Formula & System & Theory & ¹⁴N isotropic hyperfine coupling constant [MHz] & ¹⁴N dipolar HFCC A$_{dip}$ (A∥ = A$_{iso}$ + 2A_dip) [MHz] & e²Qq/h (¹⁴N) [MHz] & Voronoi atomic spin population ρ [electrons] \\
\hline
AlN (aluminum nitride) & Y$_{Al}$–Vac$_{Al}$ pair, charge 0, spin 3/2, about Cs symmetry, nucleus: N with 3 Al at 1.87 to 1.89 Å, with the most spin, mean of 2 alike & PBEsol on HSE06 geometries & 7.06 & 10.4 & 4.49 & 0.704 \\
cubic boron nitride & Be$_{B}$–Vac$_{N}$ pair, charge -1, spin 1/2, about Cs symmetry, nucleus: N with 3 B at 1.52 to 1.53 Å and 1 Be at 1.70 Å, 4.06 Å from the atom with the most spin & PBEsol on HSE06 geometries & 2.95 & 0.77 & -1.74 & 0.012 \\
GaN (gallium(III) nitride) & Ca$_{Ga}$–P$_{N}$ pair, charge 0, spin 1/2, about C3v symmetry, nucleus: N with 4 Ga at 1.95 to 1.97 Å, 3.13 Å from the atom with the most spin, mean of 3 alike & DD-PBE0 on HSE06 geometries & 7.01 & 3.34 & 0.44 & 0.062 \\